Calculated properties

Rh(hfac)(CO)2 adsorbed on Rh(211) precovered with 5.6 Al per nm², 1.78 nm² cell, hfac: hexafluoroacetylacetonate
functional: rev-vdW-DF2
remark: it may split as it lands
longest carbon-fluorine bond length in the adsorbate: 1.36 Å